Computed values

Task: estimate the Meep, on r²SCAN result for W3Ti (#166).
Answer: extinction ratio of the wire-grid polarizer at 365 nm 37.5 dB and TM transmittance of the wire grid at 365 nm 64 %

Task: estimate the Meep, on r²SCAN result for AuSr2Si3 (#191) (gap: HSE06, wavelength: 365, period: 100, width: 30, height: 150).
Answer: extinction ratio of the wire-grid polarizer at 365 nm 30.0 dB and TM transmittance of the wire grid at 365 nm 65 %